Computed values

With PET-OMat-S (machine-learned potential), we obtain for InAlB2N4 (No. 6) (biaxially strained by +3% in the (010) plane) a total energy per atom referenced to zero strain of 23.39 meV atom⁻¹ and an average of the two in-plane principal stresses (tension taken as positive) of 11.20 GPa. Calculations on CuAu-I-type Ga2SbAs (biaxially strained by +1.6% in the (110) plane) with AM05 (remark: without LO-TO splitting) yield a top zone-centre optical mode of 233 cm⁻¹. Calculations on NaBiF4 (No. 166) with DFT-PBE yield a V/N of 15.7 Å³/atom. Calculations on fcc YH2 with DFT-PBEsol yield a softest optical mode frequency at q = 0 (negative if unstable) of 947.5 cm⁻¹. Calculations on YFe4Al8 (No. 139) with DFT-PBE yield a total magnetic moment per atom of 0.41 μ_B/atom. With AM05, we obtain for CdZnSe2 (R3m) a V/N of 25.5 Å³/atom. Calculations on SnSi3O8 (No. 71) with r2SCAN+D3(BJ)-ATM yield a ΔE_f of -2.55 eV atom⁻¹. With DFT-PBEsol, we obtain for NiCdPb8 (No. 21) (in the unit cell of NiCdSn8) a DOS near E_F (about ±0.2 eV) of 0.462 states/eV per atom. With DFT-PBEsol, we obtain for Fe2Co2PdNi3 (No. 25) (biaxially strained by +1% in the (001) plane) a DOS near E_F (about ±0.2 eV) of 0.757 states/eV per atom, a spin polarization P close to the Fermi level of -57.60 %, a maximum atom-resolved spin moment of 2.921 μB, a total energy per atom referenced to zero strain of 1.721 meV atom⁻¹ and an average of the two in-plane principal stresses (tension taken as positive) of 2.603 GPa. With PBE0, we obtain for a sheet of Ga6Te3Se2S (uniaxial ε = +3% along the shortest lattice translation) a theoretical electronic band gap of 2.32 eV. Calculations on Sc2InGaO6 (No. 8) (biaxially strained by -1.2% in the (001) plane) with DFT-PBEsol yield a theoretical E_g^dir of 3.569 eV. With DFT-PBE, we obtain for Li3HgB4C4 (No. 10) a V/N of 9.6 Å³/atom.